formula	space group	system	theory	remark	result
ZrO2	Pca21	interstitial N, with the pure elements as reservoirs	r2SCAN with HSE06 band edges	a lower state may be missing; not checked against measurements	formation energy for EF in the middle of the band gap 4.44 eV; q minimizing the formation energy E_f(q) at EF = Eg/2 above the VBM -1 e
baddeleyite-type hafnium oxide	-	Re replacing Hf (Re_Hf), overall spin moment 0 μB when the defect charge is +3, 1 μB when it is +2	r2SCAN	-	ΔQ in the one-dimensional configuration coordinate diagram (+3/+2) 1.81 amu^½ Å; largest shift in atomic position between the relaxed +3 and +2 charge states 0.11 Å
gas-phase addition reaction of WOCl4 with SiH2Cl2 giving W(SiH2ClO)Cl5	-	-	ωB97X-D3(BJ)	-	interatomic distance of the former Si–Cl bond in the product 4.05 Å; MBO of the broken Si–Cl bond in the product 0.00; length of the newly formed W–Cl bond in the product 2.28 Å; Mayer's bond order for the new tungsten-chlorine bond in the reaction product 1.15; length of the newly formed Si–O bond in the product 1.66 Å; Mayer's bond order for the new silicon-oxygen bond in the reaction product 0.96
Si(100)-p(2×2) (clean, buckled dimers)	-	surface Si atom (bonded to 3 Si, and to O of the adsorbate; 0.3 Å below the adsorbate-free surface's top heavy atom) beside the adsorbed product of the step MoO2Cl2 → MoO2Cl* + Cl*, adsorbed at an areal density of 0.85/nm²	r2SCAN on r2SCAN+rVV10 geometries	the product may have lower forms; less sure, as electrons probably drifted into a level that the hole pulls down	Bader charge of Si with the core hole (hole charge included) -0.24 e
AlN (aluminum nitride)	-	interstitial C (C_i), 1×10²⁰ cm⁻³ of defects in the -2 charge state, neglecting phonon-carrier scattering	PBEsol (partly with r2SCAN force constants) + T-matrix and Boltzmann transport	the same calculation in r2SCAN missed its lab check on dopants that give free carriers; the defect's scattering is probably a little low; from a small supercell, whose images affect the defect strongly	mean phonon scattering rate at 2 THz due solely to defect-induced IFC changes 1.8 ns⁻¹; mean phonon scattering rate at 3 THz due solely to defect-induced IFC changes 10 ns⁻¹; mean phonon scattering rate at 4 THz due solely to defect-induced IFC changes 39 ns⁻¹; mean phonon scattering rate at 6 THz due solely to defect-induced IFC changes 180 ns⁻¹; mean phonon scattering rate at 8 THz due solely to defect-induced IFC changes 140 ns⁻¹; mean phonon scattering rate at 12 THz due solely to defect-induced IFC changes 130 ns⁻¹
SnF4(001) surface	-	reaction Sn(NMe2)* + F* + HNMe2(g) → Sn(NMe2)2* + HF(g) at a top Sn atom (originally bonded to 6 F), 1.65 nm² supercell	r2SCAN+rVV10	not checked against measurements; a state may be metastable	ligand uptake energy (negative = exothermic) 0.46 eV
amorphous InGaZnO4 with 6.9 OH per nm²	-	reaction O-[C3H9Si]* + Hf(NMe2)4 → O-Hf(NMe2)3* + [C3H9Si]NMe2 (Hf(NMe2)4 = tetrakis(dimethylamido)hafnium) at a full inhibitor layer of (dimethylamino)trimethylsilane (bound by SiMe3(NMe2) + H* → SiC3H9* + C2H7N; 3.4 per nm²), 1.16 nm² cell, gas at 10 Pa	transition-state theory on rev-vdW-DF2//r2SCAN+rVV10	not checked against measurements; from a constrained structure, not a true saddle; one patch of a glass that a learned potential made; the slab has a lower form; with estimated vibrations	log10 of the forward rate constant from the adsorbed state (s⁻¹) at 250 °C -16.9
splitting of surface-bound OH into adsorbed hydrogen and oxygen atoms on Si-terminated CoSi2(111)	-	-	RPBE//rev-vdW-DF2	-	activation energy from the adsorbed reactant 1.05 eV
gas-phase reaction GaH2(NEtMe) → GaH2(NHMe) + C2H4	-	-	ωB97M-V//PBE0-D3(BJ)	not checked against measurements	ΔH(298 K) of reaction 77.1 kJ mol⁻¹; ΔG_rxn at 298 K and 1 bar 30 kJ mol⁻¹; ΔG_rxn at 500 K and 1 bar -3 kJ mol⁻¹; ΔG_rxn at 700 K and 1 bar -35 kJ mol⁻¹
C54 TiSi2(001) / 4 atomic planes of bcc Ta(110) / C54 TiSi2(001) junction	-	stacked bottom to top, 4:10:4 surface unit cells, max. strain 1.2%, successive twists of 4° and 4° between close-packed directions, a < b < c setting	LAK + Landauer transport	the same calculation in r2SCAN missed its lab check on sharp joins of pure metals; an idealized interface	RA 2.75 fΩ m²; mean electron reflectance 59.8 %; Landauer–Büttiker conductance per unit area 0.2172 ×10¹⁵ S/m²
CCCCC* → CCCC* + C* on Si-terminated tetragonal MoSi2(112)	-	-	harmonic transition-state theory on RPBE//rev-vdW-DF2	the surface itself rearranges	log10 of the forward rate coefficient in s⁻¹ at 200 °C -6.1; log10 of the forward rate coefficient in s⁻¹ at 300 °C -2.6; log10 of the forward rate coefficient in s⁻¹ at 400 °C -0.2; log10 kb (s⁻¹ per site, unit coverages) at 300 °C 4.6
pristine Mo(110)	-	surface Mo atom (bonded to 10 Mo, and to Al of the adsorbate; level with the adsorbate-free surface's top heavy atom; one of 2 alike) beside reacted AlCl3 (split into AlCl (on Mo) and 2 × Cl (on Mo)), adsorbed at an areal density of 0.89/nm²	PBEsol ΔSCF on r2SCAN+rVV10 geometries	its lab check passed, but had no case like this; other products may be lower	Mo 3d5/2 XPS peak position on a Fermi-referenced binding-energy scale calibrated with one measured line 227.53 eV; Mo 3d5/2 relative binding energy (substrate line set to zero) -0.36 eV
non-crystalline In-Zn oxide of metal composition In:Zn = 2:1	-	O atom (bonded to 3 In; 3.10 Å from the defect) at an O vacancy holding one H (charge -1; as H on metal; the missing O was bonded to 3 In and 1 Zn; nearest metals In at 1.8 Å, In at 2.0 Å, Zn at 2.1 Å, In at 3.2 Å and In at 3.4 Å)	r2SCAN	not checked against measurements; a learned potential made the glass; it may ionize in a larger cell; metals trap two of the electrons, and in HSE06 such forms are almost never as stable as charge +1; includes a lasting rearrangement of the glass; without the cell's charged background, about 0.2 eV higher per unit of positive charge; with the core hole its sign may differ	initial-state O 1s core-level shift (CLS) from the mean O binding energy in the defect-free film -0.20 eV; initial-state oxygen 1s core-electron binding energy minus that of the same atom without the defect -0.01 eV
gaseous GaF2I	-	name: difluoroiodogallium	CCSD(T)//ωB97X-D3(BJ)	-	ionisation energy (vertical) 10.75 eV
gas-phase reaction WCl6 + SiH4 → WHCl5 + SiH3Cl	-	-	transition-state theory on r2SCAN-D4//ωB97M-V	not checked against measurements	log10 of the pseudo-first-order rate constant in s⁻¹ at 100 Pa of co-reactant and 200 °C -8.1; log10 of the pseudo-first-order rate constant in s⁻¹ at 100 Pa of co-reactant and 300 °C -5.9; log10 of the pseudo-first-order rate constant in s⁻¹ at 100 Pa of co-reactant and 400 °C -4.4
amorphous In-Ga-Zn oxide (In:Ga:Zn = 2:2:1)	-	In atom (bonded to 5 O; 2.35 Å from the defect) at interstitial H (charge +1; as a hydroxyl; nearest metals In at 2.3 Å, In at 2.6 Å, In at 2.7 Å, In at 2.7 Å and Ga at 3.0 Å)	LAK on r2SCAN geometries	such values missed their lab check, which had only other elements; a learned potential made the glass; includes a lasting rearrangement of the glass	¹¹⁵In NMR quadrupolar coupling parameter C_Q 99 MHz
single Bi adatom on a freestanding 1T-HfSe2 monolayer	-	-	HSE06	such values missed their lab check	E(+2/+1) - E_VBM 0.24 eV; E_CBM - E(+2/+1) 1.13 eV; ε(+2/+1) vs. vacuum -5.90 eV; E(+1/0) - E_VBM 0.96 eV; E_CBM - E(+1/0) 0.40 eV; ε(+1/0) vs. vacuum -5.17 eV
the gas-phase ion-pair formation e⁻ + Al(CF3) → Al⁺ + CF3⁻ + e⁻	-	-	ωB97M-V//ωB97X-D3(BJ)	not checked against measurements	thermochemical threshold at 0 K 7.03 eV
amorphous SiO2 surface with 4.1 OH nm⁻²	-	etch step (*O)2SiF2 + HF(g) + HF(g) → (*O)SiF3 + *OH + HF(g) (HF breaking the Si-O back bond, with a second HF as the proton's relay), initial first coordination shell of one Si: F at 1.58, 1.58 Å and O at 1.59, 1.61 Å, in-plane cell area 1.45 nm²	transition-state theory on RPBE//r2SCAN+rVV10	r2SCAN+rVV10 missed its lab check on barriers; one patch of a glass that a learned potential made; one site of one small amorphous model; the reference surface relaxed to a lower form; the surface is metastable, as it has a lower form	log10 of the rate coefficient in s⁻¹ for crossing the activation barrier from the adsorbed state, 25 °C -7.6; log10 of the rate coefficient in s⁻¹ for crossing the activation barrier from the adsorbed state, 250 °C 0.4; log10 of the rate coefficient in s⁻¹ for crossing the activation barrier from the adsorbed state, 600 °C 4.6
the gas-phase dissociation Hf(NMe2)(OH)2⁺ → Hf(NMe2)(OH) + OH⁺	-	-	ωB97M-V//ωB97X-D3(BJ)	not checked against measurements	energy change on dissociation at 0 K 12.45 eV
amorphous In-Ga-Zn oxide (In:Ga:Zn = 4:2:3)	-	O atom (bonded to 2 In and 2 Zn at 2.02 to 2.26 Å), defect-free, quenched sample 3	LAK on r2SCAN geometries	such values missed their lab check; a learned potential made the glass	¹⁷O quadrupolar coupling constant C_Q -1.25 MHz
β-Si3N4(0001) with 6.0 F and 6.0 NH per nm²	-	surface Si atom (bonded to 3 N, and to C of the adsorbate; 1.2 Å below the adsorbate-free surface's top heavy atom) beside reacted AlMe2(OiPr) (split into C4H10AlFO (with F from the slab, on F) and CH3 (on Si)), coverage 0.67 per nm²	PBEsol ΔSCF on r2SCAN+rVV10 geometries	its lab check passed, but had no case like this; other products may be lower	Si 2p3/2 binding energy (referenced to the vacuum level of the adsorbate-free surface, calibrated to one measured line) 106.35 eV; Si 2p3/2 relative binding energy (substrate line set to zero) -0.28 eV
W-doped polar orthorhombic (Pca2_1) HfO2 with W on 6.25% of the cation sites and compensating vacancies on 3.12% of the cation sites	-	cell and ions relaxed to zero stress, single Hf29W2O64 SQS cell	r2SCAN+rVV10	-	effective CN of W 5.8; mean bond length at W sites 1.939 Å; effective CN of Hf 6.7; mean bond length at Hf sites 2.127 Å; effective CN of O 3.2; mean bond length at O sites 2.107 Å
gaseous SnF	-	name: tin monofluoride	binary-encounter-Bethe (BEB) theory on Hartree-Fock orbitals with an ωB97M-V threshold	not checked against measurements	total electron impact ionisation cross-section at 8 eV 0.176 Å²; total electron impact ionisation cross-section at 10 eV 0.660 Å²; total electron impact ionisation cross-section at 12 eV 1.08 Å²; total electron impact ionisation cross-section at 15 eV 1.74 Å²; total electron impact ionisation cross-section at 20 eV 2.80 Å²; total electron impact ionisation cross-section at 30 eV 4.14 Å²